DFT results

Calculations on a Sn-for-vanadium substitution (site 1 of 2) in V$_{2}$Nb$_{2}$SrO$_{11}$ in Cm (substitution level 1/4) with DFT (PBEsol) yield a cell spin magnetic moment of 0.921 Bohr magnetons and a maximum site-projected spin moment of 0.399 Bohr magnetons.